DFT results

[GFN1-xTB (tight binding)] CGeSi2 (space group No. 115), +2% (001) biaxial strain, out-of-plane dimension fixed (remark: without LO-TO splitting): highest optical phonon frequency at Γ = 462 cm^-1